DFT results

[HSE06@PBE] ordered GaSe0.5S0.5 (space group R3m, no. 160), two-dimensional structure, N = 4 layers (remark: doubtful): CBM depth below vacuum = 4.41 eV
[DFT-PBEsol] In2SbBi(010) slab (space group P21/m, no. 11), 4.8 Å thick film (remark: doubtful: the cells may differ in a second way, such as a distortion that only some of them made, so their differences needn't come from the stated change): surface energy = 0.40 J m⁻²
[DFT-PBEsol] CoFe, slab model of the (010) surface, slab thickness ca. 12 Å, Miller indices {110} in the underlying cubic lattice, Mn substitution at the outermost Fe positions: mean density of states in a window of roughly ±0.2 eV centred on EF = 0.986 states/eV per atom, spin polarization ratio near the Fermi energy = -44.29 %, maximum site-projected spin moment = 3.205 Bohr magnetons
[PET-OMAD-S (machine-learned potential)] Heusler Ru2TiSn (space group Fm-3m): formation energy from the elements = -0.60 eV per atom
[DFT-r2SCAN] TiNbMo2(010) slab (space group Imm2, no. 44), 6.7 Å thick film: mean density of states in a window of roughly ±0.2 eV centred on EF = 1.236 states/eV per atom
[optB88-vdW] zinc-blende CdO(110) slab, 7.3 Å thick film: ionization potential (IP) = 5.95 eV
[PBE+D3(BJ)] TaMoSe4 (space group P-6m2, no. 187), point defect Bi_Se (next to 3 Ta), substituted fraction x = 1/16: energy of substitution = 1.71 eV
[DFT-PBEsol] CoNiSi4 (space group C2/m): lattice parameter along the a axis = 12.51 Å, b-axis lattice constant = 3.769 Å, unit-cell edge length c = 6.535 Å, density ρ = 5.036 g/cc, nearest-neighbor distance averaged over all atoms = 2.293 Å, β (conventional cell) = 100.1 °